Calculated properties

an intermediate of the gas-phase ligand exchange SiF4 + Al(CH3)2Cl → SiClF3 + Al(CH3)2F, singlet, with both the old and the new bonds
functional: ωB97X-D3(BJ)
entropy at 298 K and 1 bar relative to the separated reactants: -160.5 J/(mol K)
total Hirshfeld charge on the first reactant's atoms: -0.20 e

free-standing 1T-SnSe2 monolayer with an N interstitial inside the layer
functional: r²SCAN+rVV10
remark: the same atoms are lower as another defect; not checked against measurements
formation energy when neutral (from N2 gas): 2.28 eV

amorphous SiO2 surface with an OH density of 4.1 nm⁻², reaction O-H* + MoO2Cl2 → O-MoO2Cl* + HCl at a full inhibitor layer of butyltrihydroxysilane (bound by Si(nBu)(OH)3 + H* → SiC4H11O2* + H2O; 2.8 per nm²), 1.45 nm² periodic slab model
functional: ωB97M-V//r²SCAN+rVV10
remark: not checked against measurements; one patch of a glass that a learned potential made; the separated products may be too high; the slab has a lower form
reaction energy (from the separated reactants to the separated products): 0.25 eV

scandium aluminum nitride ScAl7N8 (space group Cm, monoclinic), interstitial Ti atom, ordered alloy, chemical potentials referenced to the elemental phases
functional: r²SCAN with HSE06 band edges
remark: a lower state may be missing; not checked against measurements
formation energy with Fermi level in mid gap: 3.72 eV
most stable charge with Fermi level in mid gap: 2 e

gaseous Ti(SH)3⁺, singlet, cation of: tris(sulfanyl)titanium
functional: ωB97X-D3(BJ)
zero-point energy: 0.742 eV
lowest harmonic wavenumber: 45 cm-1
highest harmonic wavenumber: 2670 cm-1

isolated neutral V–Co atom pair, lowest state found, referenced to the free atoms
functional: scalar-relativistic LDA
remark: not checked against measurements
interaction energy (0.2 Å apart): 11373.7 eV
interaction energy (0.25 Å apart): 6904.5 eV
interaction energy (0.3 Å apart): 4417.2 eV
interaction energy (0.35 Å apart): 2979.0 eV
interaction energy (0.4 Å apart): 2104.5 eV
interaction energy (0.45 Å apart): 1525.5 eV

the reaction CH3C(CH2)C(CH2)(CH3)O* → dmbd* + O* on Ru(0001), dmbd: 2,3-dimethylbutadiene
functional: r²SCAN+rVV10//rev-vdW-DF2
remark: not checked against measurements
reaction energy (each species adsorbed separately): -1.46 eV

gaseous SiMe2(SiMe3), name: dimethyl(trimethylsilyl)silicon
functional: B2GP-PLYP-D3(BJ)//ωB97X-D3(BJ)
remark: not checked against measurements
vertical ionization energy: 6.85 eV
adiabatic ionization energy: 6.03 eV
vertical electron affinity: 0.42 eV
adiabatic electron affinity: 1.04 eV
anion vertical detachment energy: 1.61 eV

bare RuAl(110), surface Ru atom (bonded to 6 Al and 4 Ru, and to F and Si of the adsorbate; level with the adsorbate-free surface's top heavy atom) beside intact adsorbed SiF4, coverage 1.00 per nm²
functional: PBEsol ΔSCF on r²SCAN+rVV10 geometries
remark: its lab check passed, but had no case like this; partly dissociated, with a bond stretched by over 18%; its calibration, in a metal, may not carry over; at best metastable, as a reacted form is lower
core-level Ru 3d5/2 binding energy (from the Fermi level, calibrated to one measured line): 278.60 eV

low-k organosilicate glass (SiCOH) with a 1:1 CH3:Si ratio (Si22C22O33H66 supercell), reaction Si-O + HF → Si-F + H-O of one molecule with one Si-O bond, after reaction at a single site chosen for low TS energy (bond length 1.63 Å, attacked Si bound to 3 O and 1 C, leaving O bound to 2 Si at 132° to the reacting bond)
functional: r²SCAN+rVV10
remark: the glass is a bond-switching model
distance from the attacked Si to the leaving O: 3.63 Å
distance from the attacked Si to the molecule's F: 1.62 Å
distance from the molecule's F to the transferred H: 1.87 Å
distance from the leaving O to the transferred H: 0.97 Å

gaseous TiHF3, name: trifluorohydridotitanium
functional: binary-encounter-Bethe (BEB) theory on Hartree-Fock orbitals with an ωB97M-V threshold
remark: not checked against measurements; Hartree-Fock's electronic state may differ from DFT's
peak total electron-impact ionization cross section: 5.91 Å²
electron energy at the peak of the ionization cross section: 116 eV

β-Si3N4(0001) with 6.0 NH2/nm² and 6.0 NH/nm², band of the bend of NH bonded to two Si (the lower in wavenumber of 2 such; 2 modes per cell) at the reacting site before the step N-H* + MoF6 → N-MoF5* + HF, slab model with a cell area of 1.5 nm²
functional: PBEsol
remark: such values missed their lab check in r2SCAN+rVV10
harmonic wavenumber (intensity-weighted mean): 835 cm-1